Q: What does r²SCAN+rVV10 give for IrSbTe (space group P2_13, #198)?
A: The formation energy per atom is -0.49 eV atom⁻¹.

Task: estimate the r2SCAN result for ordered Hf0.5Zr0.5C(10-14) (space group R-3m, #166).
Answer: electron work function 4.13 eV